We ran DFT-r2SCAN on the (11-20) face of trigonal TaSi2C3 [P3m1] (8.5 Å thick film) and found that its γ_surf is 1.18 J m⁻².
When the (010) face of monoclinic Sr2ZnNBi [P2_1/m] (6.3 Å thick film) is calculated with HISS (remark: doubtful: it includes the strain energy of another functional's geometry), the γ_surf is 0.76 J m⁻².
We ran r²SCAN+D3(BJ)-ATM+SOC on the (100) face of tetragonal PdNbHf [P4/nmm] (5.1 Å thick film) and found that its γ_surf is 2.51 J m⁻².
We ran DFT-PBEsol on the (0001) face of rhombohedral Ga3Pt3Mg [R-3] (11.5 Å thick film) and found that its γ_surf is 1.18 J m⁻².
When the (11-20) face of rhombohedral In4PSb3 [R3m] (4.5 Å thick film) is calculated with r²SCAN+D3(BJ) (remark: doubtful: it includes the strain energy of another functional's geometry), the γ_surf is 0.47 J m⁻².
We ran OFR2 on the (10-10) surface of HfTiSi [P-62m] (18.0 Å film) (remark: doubtful: it includes the strain energy of another functional's geometry) and found that its γ_surf is 2.51 J m⁻².
We ran HISS on the (001) surface of Sc3PdGe3 [C2/m] (12.3 Å film) (remark: doubtful: it includes the strain energy of another functional's geometry) and found that its γ_surf is 1.37 J m⁻².
When the (100) face of monoclinic Nb2Te3 [C2/m] (18.6 Å thick film) is calculated with optB88-vdW (remark: doubtful: it includes the strain energy of another functional's geometry), the γ_surf is 0.14 J m⁻².
We ran r²SCAN+D3(BJ)-ATM on the (11-20) surface of Ti3AgS6 [R-3] (5.8 Å film) and found that its γ_surf is 0.73 J m⁻².
When the (100) face of tetragonal RuCs4O4 [I4/m] (8.5 Å thick film) is calculated with MACE-MPA-0 (machine-learned potential) (remark: not the ground state), the γ_surf is 0.22 J m⁻².
We ran r²SCAN+rVV10 on the (001) face of pyroxene-type FeGeO3 (5.0 Å thick film) (remark: doubtful: it includes the strain energy of another functional's geometry) and found that its γ_surf is 1.07 J m⁻².
When the (100) surface of In3BiTe4 [I4/mmm] (12.5 Å film) is calculated with DFT-r2SCAN, the γ_surf is 0.24 J m⁻².
When the (10-10) face of hexagonal IrScY [P-62m] (12.2 Å thick film) is calculated with MACE-MPA-0 (machine-learned potential), the γ_surf is 1.08 J m⁻².
When the (110) face of tetragonal Ga3Mn2 [P4/m] (8.5 Å thick film) is calculated with DFT-PBEsol, the γ_surf is 1.78 J m⁻².
We ran DFT-PBEsol on the (110) face of orthorhombic Nb3SiN [Cmcm] (6.3 Å thick film) and found that its γ_surf is 2.64 J m⁻².
We ran vdW-DF-cx on the (100) face of tetragonal TiSiSb [P4/nmm] (9.0 Å thick film) (remark: doubtful: it includes the strain energy of another functional's geometry) and found that its γ_surf is 1.76 J m⁻².
When the (100) face of orthorhombic GaLuO3 (8.3 Å thick film) is calculated with HISS (remark: doubtful: it includes the strain energy of another functional's geometry), the γ_surf is 1.50 J m⁻².
When the (110) face of monoclinic Zr6C5 [C2/m] (14.2 Å thick film) is calculated with DFT-PBEsol, the γ_surf is 2.59 J m⁻².
When the (110) surface of Tl2Cu2GeTe4 [Fmm2] (4.1 Å film) is calculated with DFT-PBEsol, the γ_surf is 0.31 J m⁻².
We ran DFT-PBEsol on the (100) face of tetragonal AlCu3Ni4 [I4/mmm] (7.2 Å thick film) and found that its γ_surf is 2.26 J m⁻².
We ran DFT-PBEsol on the (100) face of tetragonal Co2CaSiP [I4mm] (7.6 Å thick film) and found that its γ_surf is 1.87 J m⁻².
When the (010) surface of Ga4AlP3Sb2 [Cm] (8.1 Å film) is calculated with DFT-r2SCAN, the γ_surf is 0.68 J m⁻².
We ran DFT-PBEsol on the (010) face of monoclinic YHOSe [P2_1/m] (11.8 Å thick film) and found that its γ_surf is 0.70 J m⁻².
We ran SCAN on the (100) face of orthorhombic KHS [Cmcm] (9.3 Å thick film) (remark: doubtful: it includes the strain energy of another functional's geometry) and found that its γ_surf is 0.21 J m⁻².